DFT results

Within r²SCAN, MnBeSi [Imm2] (no spin) is found to have a bulk modulus K of 204 GPa.
VCr2B2 [Cmmm] was studied in r²SCAN, where its bulk modulus K equals 304 GPa.
HgZnPo₂ [P3₂21] (non-spin-polarized) was studied in r2SCAN+rVV10, where its bulk modulus K equals 34 GPa.
Within r²SCAN, Li₂LaSb₂ [P3̄m1] (non-spin-polarized) is found to have a bulk modulus K of 35 GPa.
Within r²SCAN, ThRu3C [Pm-3m] (no spin) is found to have a bulk modulus K of 236 GPa.
Within GGA-PBE, ErMg [Pm3̄m] is found to have a bulk modulus K of 43 GPa.
Within r²SCAN, MoCrBH [P4/mbm] (no spin) is found to have a bulk modulus K of 292 GPa.
Within r2SCAN+rVV10, Li₂FeN₂ [Ibam] is found to have a bulk modulus K of 87 GPa.